DFT results

Formula & Symmetry & Functional & Remark & Result \\
\hline
RhV & Cmmm, No. 65 & r²SCAN & The state that began with all its spins parallel has lost its moments, and lies 3.9 meV per spin above this order in r2SCAN, which is far less than parallel spins do in the model. So its spins don't follow the model, and none of these values can be relied on & Curie–Weiss θ -388 K \\
KIrHF6 & P1, No. 1 & r²SCAN & - & electric field gradient (EFG) V_zz at iridium nuclei -15.7 ×10²¹ V/m²; asymmetry parameter η of the Ir EFG tensor 0.40 \\
PtRh6Ni2La3 & R-3m, No. 166 & r²SCAN & - & electric field gradient (EFG) V_zz at platinum nuclei -28.7 ×10²¹ V/m²; asymmetry parameter η of the Pt EFG tensor 0.00 \\
Na2GeO3 & Cmc2_1, No. 36 & r²SCAN & signs depend on the cell's orientation & second-harmonic generation coefficient d33 0.03 pm/V \\